{"formula": "Ca2Cu3Ga4Pt", "sg": "P-4m2", "xc": "r²SCAN", "interband ε2 at 0.5 eV": 75, "interband ε2 at 0.75 eV": 74, "interband ε2 at 1 eV": 37, "interband ε2 at 1.25 eV": 26, "interband ε2 at 1.5 eV": 20, "interband ε2 at 2 eV": 13}
{"formula": "Sr2Ni2Sn2N", "sg": "C2/m", "xc": "r²SCAN", "interband ε2 at 0.5 eV": 52, "interband ε2 at 0.75 eV": 30, "interband ε2 at 1 eV": 20, "interband ε2 at 1.25 eV": 17, "interband ε2 at 1.5 eV": 14, "interband ε2 at 2 eV": 12}
{"formula": "AuCuPtZn", "sg": "Pmmm", "xc": "r²SCAN", "interband ε2 at 3 eV": 10, "interband ε2 at 5 eV": 5.8}
{"formula": "In6LaZr", "sg": "P4/mmm", "xc": "r²SCAN", "interband ε2 at 3 eV": 12, "interband ε2 at 5 eV": 9.1}
{"formula": "Pt2SiY", "sg": "Pnma", "xc": "r²SCAN", "interband ε2 at 0.5 eV": 34, "interband ε2 at 0.75 eV": 27, "interband ε2 at 1 eV": 21, "interband ε2 at 1.25 eV": 23, "interband ε2 at 1.5 eV": 21, "interband ε2 at 2 eV": 20}
{"formula": "Ag4Sc3Y", "sg": "P4/mmm", "xc": "r²SCAN", "interband ε2 at 3 eV": 7.5, "interband ε2 at 5 eV": 5.5}
{"formula": "CPTa3", "sg": "Cmcm", "xc": "r²SCAN", "interband ε2 at 0.5 eV": 104, "interband ε2 at 0.75 eV": 56, "interband ε2 at 1 eV": 38, "interband ε2 at 1.25 eV": 31, "interband ε2 at 1.5 eV": 27, "interband ε2 at 2 eV": 15}
{"formula": "AuGa2PtY", "sg": "P4/nmm", "xc": "r²SCAN", "interband ε2 at 3 eV": 8.3, "interband ε2 at 5 eV": 7.3}